DFT results

Task: estimate the transition-state theory with Eckart tunneling on ωB97M-V//ωB97X-D3(BJ) result for the gas-phase abstraction Rh(acac)3 + OH → Rh(CH3C(O)CHC(CH2)O)(acac)2 + H2O (acac: acetylacetonate) (remark: not checked against measurements; overstated, as the saddle lies below the reactants).
Answer: base-10 logarithm of the limiting high-pressure rate constant k∞ in cm³ molecule⁻¹ s⁻¹ at 100 °C -12.5, base-10 logarithm of the limiting high-pressure rate constant k∞ in cm³ molecule⁻¹ s⁻¹ at 200 °C -12.6, base-10 logarithm of the limiting high-pressure rate constant k∞ in cm³ molecule⁻¹ s⁻¹ at 300 °C -12.6 and base-10 logarithm of the limiting high-pressure rate constant k∞ in cm³ molecule⁻¹ s⁻¹ at 400 °C -12.6

Q: What does transition-state theory with Eckart tunneling on PW6B95-D3(BJ)//ωB97X-D3(BJ) give for the reaction of SiCl(CH₃)₃ with HCOOH to form Si(CH₃)₃(OCHO) and HCl in the gas phase (remark: the same calculation in ωB97M-V missed its lab check on rates)?
A: The base-10 logarithm of the limiting high-pressure rate constant k∞ in cm³ molecule⁻¹ s⁻¹ at 100 °C is -29.0, the base-10 logarithm of the limiting high-pressure rate constant k∞ in cm³ molecule⁻¹ s⁻¹ at 200 °C is -26.1, the base-10 logarithm of the limiting high-pressure rate constant k∞ in cm³ molecule⁻¹ s⁻¹ at 300 °C is -24.1 and the base-10 logarithm of the limiting high-pressure rate constant k∞ in cm³ molecule⁻¹ s⁻¹ at 400 °C is -22.7.